Q: What does PET-OMat-S (machine-learned potential) give for VNb [P21/m]?
A: The lowest Γ-point phonon frequency excluding acoustic modes (imaginary reported as negative) is 99.76 cm-1.

Task: estimate the GFN1-xTB (tight binding) result for ordered AlP0.5As0.5 [P-4m2] (using the Ga2PAs cell parameters).
Answer: lowest Γ-point phonon frequency excluding acoustic modes (imaginary reported as negative) 100.8 cm-1

Task: estimate the r2SCAN result for In3P2As [Imm2].
Answer: lowest Γ-point phonon frequency excluding acoustic modes (imaginary reported as negative) 60.29 cm-1

Task: estimate the PBE result for InN [F-43m] ([111] axis strained uniaxially by -1%).
Answer: lowest Γ-point phonon frequency excluding acoustic modes (imaginary reported as negative) 439.4 cm-1

Q: What does SevenNet-l3i5 (machine-learned potential) give for SnSi9 [I-4m2]?
A: The lowest Γ-point phonon frequency excluding acoustic modes (imaginary reported as negative) is 76.06 cm-1.

Task: estimate the r2SCAN+rVV10 result for GaN [P-6m2].
Answer: lowest Γ-point phonon frequency excluding acoustic modes (imaginary reported as negative) -108.3 cm-1

Q: What does SevenNet-0 (machine-learned potential) give for BiGaO3 [R-3c]?
A: The lowest Γ-point phonon frequency excluding acoustic modes (imaginary reported as negative) is -151.1 cm-1.

Q: What does PET-MAD-S 1.6 (machine-learned potential) give for ordered In0.5Ga0.5N [P3m1] ([1-100] axis strained uniaxially by +0.75%)?
A: The lowest Γ-point phonon frequency excluding acoustic modes (imaginary reported as negative) is 111.4 cm-1.